Computed values

* gallium(III) arsenide, iron on the gallium site, net spin 5 μB at charge 0 and 4 μB at charge -1: DD-r2SCAN configuration coordinate displacement ΔQ for the 0/-1 transition 1.09 amu^½ Å, maximum atomic displacement between charge states 0 and -1 0.03 Å
* oxygen vacancy (V_O) close to the interface of SnO(001) with amorphous Al2O3, 2.6 Å into the amorphous Al2O3 from interface 2, at a site bonded to 3 Al: HSE06+D3(BJ) (remark: one site in one model; one charge is only metastable; this method missed its lab check; includes rebonding) configuration coordinate displacement ΔQ for the +1/0 transition 6.3 amu^½ Å